Relaxed structures from a DFT study of NH2 adsorbed on bare Ge(111), with adatoms and rest atoms (2×2)

They can include metastable forms and reference structures, such as a clean host or a free molecule. Learned potentials proposed many of the starting structures, and made any amorphous part.

A slab (Ge75H14N, net moment 1 μB), relaxed in r2SCAN+rVV10 with the first 36 atoms held:
90
Lattice="13.8561 0 0 -6.928 11.9997 0 0 0 27" pbc="T T F"
H 0.021 0.011 5.003
H 6.934 0.01 5
H 3.463 1.998 5.003
H 10.391 2.024 5.003
H 0.006 4.01 5
H 6.949 4.011 5.003
H 3.463 6.024 5.003
H 10.391 5.998 5.003
H 0.021 8.011 5.003
H 6.934 8.01 5
H -3.465 10.024 5.003
H 3.463 9.998 5.003
Ge 0 0 6.544
Ge 6.928 0 6.544
Ge 3.464 2 6.544
Ge 10.392 2 6.544
Ge 0 4 6.544
Ge 6.928 4 6.544
Ge -3.464 6 6.544
Ge 3.464 6 6.544
Ge 0 8 6.544
Ge 6.928 8 6.544
Ge -3.464 10 6.544
Ge 3.464 10 6.544
Ge 4.619 0 7.36
Ge 11.547 0 7.36
Ge 1.155 2 7.36
Ge 8.083 2 7.36
Ge -2.309 4 7.36
Ge 4.619 4 7.36
Ge 1.155 6 7.36
Ge 8.083 6 7.36
Ge -2.309 8 7.36
Ge 4.619 8 7.36
Ge -5.773 10 7.36
Ge 1.155 10 7.36
Ge 4.706 -0.001 9.797
Ge 8.048 1.928 9.798
Ge 1.129 2.069 9.794
Ge -2.236 4.01 9.795
Ge 4.637 4.008 9.831
Ge 1.135 5.96 9.79
Ge 8.038 6.073 9.797
Ge -2.311 8.019 9.832
Ge 4.684 8.004 9.795
Ge 8.038 9.933 9.798
Ge 1.127 10.059 9.795
Ge 4.611 11.986 9.833
Ge 9.232 4.002 10.239
Ge -4.612 11.995 10.235
Ge 2.315 8.009 10.312
Ge 5.766 2.017 10.729
Ge 12.691 1.977 10.681
Ge 2.342 4.012 10.694
Ge -1.157 6.032 10.692
Ge 5.763 5.996 10.74
Ge -4.601 8.001 10.729
Ge -1.152 9.989 10.738
Ge 5.763 10.01 10.741
Ge 2.324 11.996 10.742
Ge 9.214 4.012 12.626
Ge -4.61 11.996 12.624
Ge 2.314 8.014 12.689
Ge 5.874 1.856 13.232
Ge -1.158 2.005 13.169
Ge 2.306 4.038 13.182
Ge -1.14 6.039 13.178
Ge 5.832 6.151 13.242
Ge 9.054 8.016 13.233
Ge 5.812 9.842 13.244
Ge -1.054 10.13 13.24
Ge 2.147 11.962 13.245
Ge 3.431 1.893 13.783
Ge 10.285 2.082 13.786
Ge 7.015 4.012 13.778
Ge 10.304 5.92 13.79
Ge -3.502 10.083 13.761
Ge -6.811 11.95 13.785
Ge -0.025 4.015 13.926
Ge 3.416 6.153 13.897
Ge 0.155 8.041 13.902
Ge 3.394 9.887 13.887
Ge 6.917 8 14.483
Ge -0.001 11.996 14.483
Ge 9.23 4.004 15.223
Ge -4.603 11.985 15.217
Ge 2.321 8.018 15.455
N -0.209 4.015 15.776
H 0.223 3.204 16.208
H 0.204 4.842 16.197

A slab (Ge75H14N, net moment 1 μB), relaxed in r2SCAN+rVV10 with the first 36 atoms held:
90
Lattice="13.8561 0 0 -6.928 11.9997 0 0 0 27" pbc="T T F"
H 0.021 0.011 5.003
H 6.934 0.01 5
H 3.463 1.998 5.003
H 10.391 2.024 5.003
H 0.006 4.01 5
H 6.949 4.011 5.003
H 3.463 6.024 5.003
H 10.391 5.998 5.003
H 0.021 8.011 5.003
H 6.934 8.01 5
H -3.465 10.024 5.003
H 3.463 9.998 5.003
Ge 0 0 6.544
Ge 6.928 0 6.544
Ge 3.464 2 6.544
Ge 10.392 2 6.544
Ge 0 4 6.544
Ge 6.928 4 6.544
Ge -3.464 6 6.544
Ge 3.464 6 6.544
Ge 0 8 6.544
Ge 6.928 8 6.544
Ge -3.464 10 6.544
Ge 3.464 10 6.544
Ge 4.619 0 7.36
Ge 11.547 0 7.36
Ge 1.155 2 7.36
Ge 8.083 2 7.36
Ge -2.309 4 7.36
Ge 4.619 4 7.36
Ge 1.155 6 7.36
Ge 8.083 6 7.36
Ge -2.309 8 7.36
Ge 4.619 8 7.36
Ge -5.773 10 7.36
Ge 1.155 10 7.36
Ge 4.684 0.004 9.795
Ge 11.546 0.019 9.832
Ge 8.038 1.933 9.798
Ge 1.127 2.058 9.795
Ge -2.223 3.999 9.798
Ge 4.611 3.986 9.832
Ge 1.119 5.927 9.798
Ge 8.057 6.07 9.794
Ge -2.29 8.009 9.831
Ge 4.692 8.01 9.795
Ge 8.062 9.96 9.79
Ge 1.111 10.073 9.798
Ge 9.242 3.995 10.236
Ge 2.303 8.001 10.239
Ge 2.315 0.009 10.313
Ge 9.256 0.001 10.729
Ge 5.763 2.01 10.741
Ge 12.704 1.989 10.739
Ge 2.323 3.996 10.742
Ge -1.162 6.017 10.729
Ge 5.762 5.976 10.679
Ge -4.586 8.012 10.694
Ge -1.165 9.996 10.74
Ge 5.771 10.031 10.693
Ge 9.25 3.996 12.625
Ge 2.289 8.01 12.627
Ge 2.315 0.014 12.689
Ge 9.055 0.015 13.233
Ge 5.814 1.842 13.244
Ge -1.054 2.129 13.242
Ge 2.148 3.961 13.245
Ge -1.053 5.856 13.233
Ge 5.769 6.001 13.166
Ge -4.622 8.039 13.183
Ge 5.791 10.037 13.18
Ge -1.096 10.15 13.242
Ge 10.355 2.083 13.763
Ge 7.046 3.95 13.786
Ge 10.36 5.894 13.783
Ge 3.357 6.081 13.788
Ge 0.088 8.012 13.777
Ge 3.377 9.919 13.789
Ge 0.156 0.041 13.902
Ge 3.395 1.887 13.887
Ge 6.902 8.009 13.925
Ge -3.512 10.153 13.898
Ge 6.918 -0.001 14.483
Ge -0.001 3.996 14.483
Ge 9.252 3.988 15.218
Ge 2.303 8.004 15.223
Ge 2.324 0.018 15.457
N 6.714 7.997 15.775
H 7.135 7.177 16.199
H 7.134 8.814 16.207
